Simulation summary

bare β-Ga2O3(010), ordered monolayer of the amine C18H39N (R-NH2 → RNH2*, R = octadecyl), 4.37 molecules per nm², 3 per cell by rev-vdW-DF2 (remark: this kind of calculation missed its lab check; includes a rearrangement of the surface) => coating thickness t (highest atom of the surface before coating to highest atom of the monolayer, H ignored) 19.0 angstrom
β-silicon nitride, Si-on-N antisite next to Mg substituting for Si, at the N site with 3 Si neighbors (average distance 1.74 Å), spin moment 1 μB in the +2 charge state and 0 μB in the +1 charge state, with the +1 charge state in a metastable structure by HSE06 hybrid DFT (remark: it has rearranged away from the named sites) => configuration-coordinate difference ΔQ between the q = +2 and q = +1 equilibrium geometries 2.53 amu^½ Å, largest atomic displacement between the +2 and +1 charge states 0.25 angstrom
ordered Hf0.5Zr0.5O2 [Pc], Y substituting for Hf next to W substituting for Hf, polar orthorhombic phase, Hf and Zr in alternate (001) planes, charge -1, spin 1, about C1 symmetry, nucleus: Zr with 7 O at 2.05 to 2.24 Å, 3.43 Å from the atom with the most spin by HSE06 hybrid DFT (remark: hardly checked against measurements for such a metal; the isotropic part lacks core polarization) => b(⁹¹Zr) (axial hf coupling, A∥ = a + 2b) -0.41 MHz
the reaction Ru(hfac)2(CO)2* → Ru(hfac)2(CO)* + CO* on Ru(0001) precovered with 15.7 Zn per nm², 1.59 nm² cell, hfac: hexafluoroacetylacetonate by rev-vdW-DF2 (remark: this method missed its lab check on clean surfaces' barriers) => transition-state energy relative to the adsorbed reactant 1.77 eV, Ea,app (from the gas-phase reactant) 1.32 eV